Calculated properties

| crystal | symmetry | theory | bulk modulus [GPa] |
|---|---|---|---|
| Al2Ca3O6 | I4/mmm, tetragonal | rigid-ion Morse (force field) | 151 |